Task: estimate the rev-vdW-DF2 result for Ir(CH2CHCH2)(CO)* dissociation into Ir(CH2CHCH2)* and CO* on Ir(100).
Answer: Ir-C distance in the transition state (breaking bond) 2.53 Å, magnitude of the transition state's imaginary frequency (rigid slab) 99 cm-1, net Bader charge on the adsorbate in the transition state 0.02 e and zero-point correction to the forward barrier 0.05 eV